formula	symmetry	case	method	remark	result
Zr2MoGe6	C222	(001) surface, 20.6 Å film	GGA-PBEsol	-	work function 3.6 eV
Mo2Rh2Pt5	C2/m	-	PET-OMat-S (machine-learned potential)	-	formation energy -0.3 eV/atom
IrBiO4	-	film, in (001) orientation,, film thickness ~7 Å, plane indexed on the ordered lattice, As replacing the outermost Bi atoms	r²SCAN	-	ionization potential 6.1 eV
cubic zinc sulfide	-	Pt(Zn) center, site fraction 1/16	HSE	doubtful: it includes the strain energy of another functional's geometry	substitution energy 3.3 eV
Mg3Sc2Au2Zn	P-4m2	Ga(Zn) center, site fraction 1/4	HSE	-	density of states within about 0.4 eV of the Fermi level 0.381 states/eV per atom
Ag10FeCu5	Cm	small pair separation	r²SCAN	-	density of states within about 0.4 eV of the Fermi level 0.339 states/eV per atom; spin polarisation near the Fermi level -19.67 %; net spin moment of the cell 6.092 μB; largest spin moment on one atom 3.075 μB
RuRhCo3	Cm	-	r²SCAN+rVV10	-	calculated band gap 0.0 eV
titanium aluminide (TiAl)	Pmma	Hf(Ti) center (next to 6 Al and 6 Ti), site fraction 1/16	HSE	-	density of states within about 0.4 eV of the Fermi level 0.703 states/eV per atom
MgSc2SnN4	Pmm2	Va(Sn)⁰ center, supercell size: 32 atoms, reference: pure elements	r²SCAN+D3(BJ)-ATM	-	formation energy 6.9 eV
Y5Si3	P63/mcm	Lu(Y) center (15-fold site), site fraction 1/20	GGA-PBEsol	-	substitution energy 0.1 eV
Pd3CuIn2	P4/mmm	(110) surface, 9.2 Å film	GGA-PBEsol	-	work function 4.7 eV
ZrCoNiIn	F-43m	-	HSE	-	volume 16 Å³/atom
Ti4TaCo3	P4/mmm	-	MACE-MPA-0 (machine-learned potential)	-	volume 14 Å³/atom
Ca3HfZr2N6	C2/m	-	GGA-PBEsol	-	lowest optical phonon at the zone centre (negative if imaginary) 99.43 cm⁻¹
K2W2O7	P21/c	-	GGA-PBEsol	-	calculated smallest direct gap 2.846 eV
ScNi4Ga	F-43m	neutral Ga vacancy, 24-atom cell, from the pure elements	r²SCAN	-	formation energy 2.1 eV